compound & system & functional & remark & result \\
\hline
OH-terminated m-HfO2(-111) (terminal OH: 2.3 nm⁻², bridging OH: 2.3 nm⁻²) & N atom (bonded to 2 C and Si; one of 2 alike) of intact adsorbed SiH(NMe2)3, at a coverage of 0.76/nm² & r²SCAN ΔSCF on r²SCAN+rVV10 geometries & its lab check passed, but had no case like this & N 1s binding energy (referenced to the vacuum level of the adsorbate-free surface, calibrated to one measured line) 403.81 eV \\
(111)-oriented TiN with O on every N site of the next growth layer and H attached to one of every three such O atoms & N atom (bonded to 2 H, and to Ti of the surface) of intact adsorbed NH2, at a coverage of 1.08/nm² & r²SCAN ΔSCF on r²SCAN+rVV10 geometries & its lab check passed, but had no case like this; an idealized termination; at best metastable, as a reacted form is lower; a bond of the surface opens; the hole is probably overscreened in this small cell & N 1s binding energy (referenced to the Fermi level, calibrated to one measured line) 398.92 eV; N 1s BE shift from the substrate signal 1.71 eV; final-state contribution to the N 1s core-level shift relative to the substrate peak 1.66 eV \\
α-cristobalite SiO2 (101) with silanol number α_OH = 4.9 nm⁻² (single silanols) & N atom (in C16H41HfN4; bonded to H, 2 C and Hf; donating an H bond to O) of reacted Hf(NEt2)4 (turned into C16H41HfN4 (with H from the slab, on O)), at a coverage of 0.61/nm² & HSE06 ΔSCF on r²SCAN+rVV10 geometries & its lab check passed, but had no case like this; other products may be lower & N 1s binding energy (referenced to the vacuum level of the adsorbate-free surface, calibrated to one measured line) 404.85 eV \\
bare RuAl(110) & N atom (bonded to 2 Ru and Al of the surface) of adsorbed atomic N, coverage 1.00 per nm² & RPBE ΔSCF on r²SCAN+rVV10 geometries & its lab check passed, but had no case like this & N 1s binding energy (referenced to the Fermi level, calibrated to one measured line) 396.98 eV \\
β-Si3N4(0001) with 6.0 NH2 and 6.0 NH per nm² & N atom (in C6H20N4Ta; bonded to 2 H and Ta; accepting an H bond from N) of the adsorbed product of the step N-Ta(NMe2)4* + NH3 → N-Ta(NH2)(NMe2)3* + HNMe2 (earlier: Ta(NMe2)5 binds at N-H and loses NMe2 as HNMe2), coverage 0.67 per nm² & r²SCAN ΔSCF on r²SCAN+rVV10 geometries & its lab check passed, but had no case like this; the product may have lower forms & N 1s binding energy (referenced to the vacuum level of the adsorbate-free surface, calibrated to one measured line) 401.89 eV; N 1s BE shift from the substrate signal 1.47 eV; initial-state contribution to the N 1s core-level shift relative to the substrate peak 0.91 eV; final-state contribution to the N 1s core-level shift relative to the substrate peak 0.56 eV \\
0.25 ML O(hcp)/Ru(0001)-(2×2) & N atom (bonded to N and O) of intact adsorbed N2O, at a coverage of 0.99/nm² & RPBE ΔSCF on r²SCAN+rVV10 geometries & at best metastable, as a reacted form is lower & N 1s binding energy (referenced to the Fermi level, calibrated to one measured line) 402.57 eV \\
clean (001)-oriented C54 TiSi2 surface & N atom (bonded to 3 C, and to Ti of the surface) of intact adsorbed NMe3, at a coverage of 0.64/nm² & r²SCAN ΔSCF on r²SCAN+rVV10 geometries & its lab check passed, but had no case like this; the thin slab distorts; the surface is metastable, as it has a lower form & N 1s binding energy (referenced to the Fermi level, calibrated to one measured line) 400.77 eV \\
NH2/H-terminated Si(100)-(2×1) (one of each per dimer, all NH2 on the same side of the dimer row) & surface N atom (bonded to H and Si, and to Mo of the adsorbate; donating an H bond to N; 0.1 Å below the adsorbate-free surface's top heavy atom) beside the adsorbed product of the step N-H* + MoO2Cl2 → N-MoO2Cl* + HCl, at a coverage of 0.85/nm² & r²SCAN ΔSCF on r²SCAN+rVV10 geometries & its lab check passed, but had no case like this; the product may have lower forms & N 1s binding energy (referenced to the vacuum level of the adsorbate-free surface, calibrated to one measured line) 402.29 eV \\
bare (100) face of MgO & N atom (bonded to 2 C and Si, and to Mg of the surface) of intact adsorbed SiMe3(NMe2), at a coverage of 0.71/nm² & HSE06 ΔSCF on r²SCAN+rVV10 geometries & its lab check passed, but had no case like this & N 1s binding energy (referenced to the vacuum level of the adsorbate-free surface, calibrated to one measured line) 403.76 eV \\
bare monoclinic ZrO2(-111) & N atom (bonded to 2 H and C, and to Zr of the surface; donating an H bond to O) of intact adsorbed aniline, coverage 0.75 per nm² & HSE06 ΔSCF on r²SCAN+rVV10 geometries & its lab check passed, but had no case like this & N 1s binding energy (referenced to the vacuum level of the adsorbate-free surface, calibrated to one measured line) 405.35 eV \\
bare Ir(111) & N atom (in C6H18N3Sn; bonded to 2 C and Sn, and to Ir of the surface; one of 2 alike) of reacted Sn(NMe2)4 (split into C6H18N3Sn (on Ir) and C2H6N (on Ir)), coverage 0.98 per nm² & RPBE ΔSCF on r²SCAN+rVV10 geometries & its lab check passed, but had no case like this; other products may be lower & N 1s binding energy (referenced to the Fermi level, calibrated to one measured line) 398.57 eV \\
amorphous HfO2 and amorphous SiO2 between TiN(001) electrodes with 1.7 more O per nm² & added N atom (bonded to 1 Ti at 1.88 Å and 2 Hf at 2.10 to 2.12 Å; 2.1 Å into the amorphous HfO2 from the electrode's outer plane) at interstitial N (2.1 Å into the amorphous HfO2 from the electrode's outer plane) in a stack & LAK ΔSCF on r²SCAN geometries & atoms' shifts narrowly missed their lab check; one small model of the interface; includes a wider rearrangement of the stack & N 1s binding energy relative to the Fermi level, calibrated to one measured line 395.90 eV; ΔBE of N 1s (reference: mean line inside the electrode, defect absent) -1.21 eV \\
bare Rh(111) slab & N atom (bonded to 2 C and Ta, and to Rh of the surface; one of 3 alike) of intact adsorbed Ta(NMe2)5, at a coverage of 1.01/nm² & r²SCAN ΔSCF on r²SCAN+rVV10 geometries & its lab check passed, but had no case like this; at best metastable, as a reacted form is lower & N 1s binding energy (referenced to the Fermi level, calibrated to one measured line) 398.38 eV \\
gaseous tetrakis(dimethylamido)titanium (Ti(NMe2)4) & N atom (bonded to 2 C and Ti; one of 4 alike), isolated gas-phase molecule & r²SCAN ΔSCF on r²SCAN+rVV10 geometries & - & N 1s photoelectron peak position on a vacuum-referenced binding-energy scale calibrated with one experimental line 402.84 eV; N 1s CLS relative to N coordinated to 3 H in an isolated NH3 molecule -2.68 eV; N 1s BE shift, initial-state part (reference: N bonded to 3 H in gas-phase NH3) -0.29 eV; N 1s core-level shift minus its initial-state part, relative to N bonded to 3 H in gas-phase NH3 -2.39 eV \\
bare Mo(110) slab & N atom (bonded to 2 H, and to 2 Mo of the surface) of intact adsorbed NH2, at a coverage of 0.89/nm² & r²SCAN ΔSCF on r²SCAN+rVV10 geometries & - & N 1s binding energy (referenced to the Fermi level, calibrated to one measured line) 397.99 eV \\
bare W(110) slab & N atom (bonded to 2 C, and to W of the surface) of intact adsorbed 1,2,4-triazole, at a coverage of 0.88/nm² & r²SCAN ΔSCF on r²SCAN+rVV10 geometries & its lab check passed, but had no case like this & N 1s binding energy (referenced to the Fermi level, calibrated to one measured line) 398.18 eV \\